First-principles data

r2SCAN+rVV10 with HSE06 band edges gives a Sn-on-S substitution (Sn_S) in CdI2-type hafnium(IV) sulfide (under the most favourable growth conditions for the dopant, Δμ_Sn = 0 eV and Δμ_S = -1.85 eV relative to the elemental phases) (remark: not converged with the cell's size; not checked against measurements) an E_form at the VBM (q = +4) of -2.61 eV.

r2SCAN with HSE06 band edges gives a Cr-on-Cu substitution (Cr_Cu) in cuprite (red copper oxide) (under the most favourable growth conditions for the dopant, Δμ_Cr = -3.96 eV and Δμ_Cu = 0 eV relative to the elemental phases) (remark: not checked against measurements) an E_form at the VBM (q = +1) of 2.56 eV, an E_form at the VBM (q = 0) of 3.57 eV and a formation energy with the Fermi level at midgap of 3.57 eV.

r2SCAN with HSE06 band edges gives Li at an interstitial site (Li_i) in orthorhombic hafnium(IV) oxide (Pca2_1, no. 29) (growth conditions chosen to minimise the dopant's formation energy, Li chemical potential -0.53 eV referenced to the element) (remark: a lower state may be missing; not checked against measurements) an E_form at the VBM (q = +1) of -2.76 eV and a formation energy with the Fermi level at midgap of 0.28 eV.

r2SCAN with HSE06 band edges predicts that Si at an interstitial site (Si_i) in zinc-blende aluminium arsenide (F-43m, no. 216) (growth conditions chosen to minimise the dopant's formation energy, Si chemical potential 0 eV referenced to the element) (remark: a lower state may be missing; an unsure finite-size correction; the guest may have taken a host atom's site; not checked against measurements) has an E_form at the VBM (q = +4) of 1.60 eV.

r2SCAN with HSE06 band edges predicts that a Hf-on-Ga substitution (Hf_Ga) in zinc-blende gallium monoarsenide (F-43m, no. 216) (under the most favourable growth conditions for the dopant, Δμ_Hf = -2.08 eV and Δμ_Ga = -0.68 eV relative to the elemental phases) (remark: not checked against measurements) has an E_form at the VBM (q = +1) of 1.33 eV, an E_form at the VBM (q = 0) of 2.60 eV, an E_form at the VBM (q = -1) of 4.37 eV and a formation energy with the Fermi level at midgap of 2.01 eV.

r2SCAN+rVV10 with HSE06 band edges gives interstitial H in trigonal Te (P3121) (in the growth that favours it most, with chemical potentials relative to the elements of -0.71 eV for H) (remark: an unsure finite-size correction; not checked against measurements) an E_form at the VBM (q = +1) of 1.29 eV, an E_form at the VBM (q = 0) of 1.83 eV, an E_form at the VBM (q = -1) of 2.36 eV and a formation energy with the Fermi level at midgap of 1.60 eV.

r2SCAN with HSE06 band edges + a polaron self-interaction correction gives a La-on-In substitution (La_In) in monoclinic Al7InN8 (Cm, no. 8) (ordered alloy, chemical potentials vs. elemental references: -2.89 eV (La), 0 eV (In)) (remark: not checked against measurements) an E_form at the VBM (q = +1) of 1.84 eV.

r2SCAN with HSE06 band edges gives Al at an interstitial site (Al_i) in tetragonal dizinc stannate (P4_122, no. 91) (growth conditions chosen to minimise the dopant's formation energy, Al chemical potential -4.29 eV referenced to the element) (remark: a lower state may be missing; the guest may have taken a host atom's site; not checked against measurements) an E_form at the VBM (q = +3) of -5.61 eV and a formation energy with the Fermi level at midgap of -0.70 eV.

HSE06 predicts that an As-on-O substitution (As_O) in α-gallium sesquioxide (R-3c, no. 167) (Δμi = 0 for all elements, relative to the elemental phases) (remark: not checked against measurements) has an E_form at the VBM (q = -1) of 11.77 eV.

r2SCAN with HSE06 band edges + a hydrogenic model with r2SCAN's band mass predicts that As at an interstitial site (As_i) in c-diindium trioxide (growth conditions chosen to minimise the dopant's formation energy, As chemical potential 0 eV referenced to the element) (remark: a lower state may be missing; not checked against measurements) has an E_form at the VBM (q = +2) of -0.88 eV, an E_form at the VBM (q = +1) of 1.62 eV and an E_form at the VBM (q = 0) of 4.20 eV.

r2SCAN with HSE06 band edges gives a Nb-on-Zn substitution (Nb_Zn) in zincite (zinc monoxide) (for atomic reservoirs at Δμ(Nb) = 0 eV and Δμ(Zn) = 0 eV, zero being the pure element) (remark: an unsure finite-size correction; not checked against measurements) an E_form at the VBM (q = +3) of -7.19 eV and a formation energy with the Fermi level at midgap of -3.38 eV.

r2SCAN+rVV10 with HSE06 band edges predicts that a Co-on-Sn substitution (Co_Sn) in α-tin(II) oxide (P4/nmm, no. 129) (under the most favourable growth conditions for the dopant, Δμ_Co = 0 eV and Δμ_Sn = 0 eV relative to the elemental phases) (remark: an unsure finite-size correction; not checked against measurements) has an E_form at the VBM (q = 0) of 1.30 eV, an E_form at the VBM (q = -1) of 2.09 eV and a formation energy with the Fermi level at midgap of 1.30 eV.

r2SCAN with HSE06 band edges gives Ar at an interstitial site (Ar_i) in wurtzite aluminium nitride (growth conditions chosen to minimise the dopant's formation energy, Ar chemical potential 0 eV referenced to the element) (remark: a lower state may be missing; not converged with the cell's size; not checked against measurements) an E_form at the VBM (q = +1) of 8.67 eV, an E_form at the VBM (q = 0) of 10.53 eV and a formation energy with the Fermi level at midgap of 10.53 eV.

r2SCAN+rVV10 with HSE06 band edges gives a Sb-on-In substitution (Sb_In) in zinc-blende indium monoarsenide (under the most favourable growth conditions for the dopant, Δμ_Sb = -0.02 eV and Δμ_In = -0.72 eV relative to the elemental phases) (remark: not checked against measurements) an E_form at the VBM (q = +2) of 0.19 eV and a formation energy with the Fermi level at midgap of 0.61 eV.

r2SCAN with HSE06 band edges predicts that a Hf-on-Ti substitution (Hf_Ti) in tetragonal lead(II) titanate (P4mm, no. 99) (under the most favourable growth conditions for the dopant, Δμ_Hf = -6.42 eV and Δμ_Ti = -5.26 eV relative to the elemental phases) (remark: not checked against measurements) has an E_form at the VBM (q = 0) of 0.35 eV and a formation energy with the Fermi level at midgap of 0.35 eV.

r2SCAN+rVV10 with HSE06 band edges + a hydrogenic model with r2SCAN's band mass predicts that H at an interstitial site (H_i) in wurtzite cadmium(II) selenide (growth conditions chosen to minimise the dopant's formation energy, H chemical potential -0.71 eV referenced to the element) (remark: not checked against measurements) has an E_form at the VBM (q = 0) of 2.16 eV.

r2SCAN+rVV10 with HSE06 band edges gives a Sb-on-S substitution (Sb_S) in greenockite (cadmium monosulfide) (under the most favourable growth conditions for the dopant, Δμ_Sb = -0.16 eV and Δμ_S = -1.57 eV relative to the elemental phases) (remark: not checked against measurements) an E_form at the VBM (q = +2) of 0.66 eV, an E_form at the VBM (q = +1) of 0.87 eV and an E_form at the VBM (q = -1) of 2.82 eV.

r2SCAN with HSE06 band edges gives a Mg-on-Si substitution (Mg_Si) in beta-trisilicon tetranitride (under the most favourable growth conditions for the dopant, Δμ_Mg = -1.79 eV and Δμ_Si = -1.6 eV relative to the elemental phases) (remark: not checked against measurements) an E_form at the VBM (q = -1) of 6.04 eV, an E_form at the VBM (q = -2) of 7.66 eV and a formation energy with the Fermi level at midgap of 1.90 eV.

HSE06 predicts that Sb on Mg's site in rutile MgF2 (P42/mnm) (with the pure elements as reservoirs) (remark: not checked against measurements) has an E_form at the VBM (q = -1) of 16.32 eV, an E_form at the VBM (q = -2) of 24.89 eV and an E_form at the VBM (q = -3) of 33.76 eV.

HSE06 predicts that an As-on-O substitution (As_O) in periclase (magnesium monoxide) (Δμi = 0 for all elements, relative to the elemental phases) (remark: not checked against measurements) has an E_form at the VBM (q = -1) of 14.56 eV.

HSE06 predicts that Mo at an interstitial site (Mo_i) in anosovite-type tritantalum pentanitride (Δμi = 0 for all elements, relative to the elemental phases) (remark: a lower state may be missing; an unsure finite-size correction; a hybrid suits this metal reservoir poorly; not checked against measurements) has an E_form at the VBM (q = +6) of -6.49 eV.

r2SCAN with HSE06 band edges gives a S-on-O substitution (S_O) in monoclinic tungstia (P2_1/c, no. 14) (4e site, 2 × W at avg. 1.97 Å, most favorable growth limit for this defect, Δμ(S) = 0 eV, Δμ(O) = -2.18 eV vs. the elements) (remark: a lower state may be missing; an unsure finite-size correction; not checked against measurements) an E_form at the VBM (q = +6) of -11.74 eV.

r2SCAN+rVV10 with HSE06 band edges + a hydrogenic model with r2SCAN's band mass predicts that C at an interstitial site (C_i) in rhombohedral germanium(II) telluride (growth conditions chosen to minimise the dopant's formation energy, C chemical potential 0 eV referenced to the element) (remark: a lower state may be missing; not checked against measurements) has an E_form at the VBM (q = 0) of 3.57 eV and an E_form at the VBM (q = -1) of 3.57 eV.

r2SCAN with HSE06 band edges predicts that Ta at an interstitial site (Ta_i) in α-aluminum(III) oxide (R-3c, no. 167) (growth conditions chosen to minimise the dopant's formation energy, Ta chemical potential 0 eV referenced to the element) (remark: a lower state may be missing; an unsure finite-size correction; not checked against measurements) has an E_form at the VBM (q = +3) of -3.93 eV.